- ZnK₄P₂ (R-3m, rhombohedral), neutral Zn vacancy, 28-atom host supercell: PBEsol+D3 computed width of the largest electronic gap close to EF 0.492 eV, computed electronic gap between occupied and empty levels 0.000 eV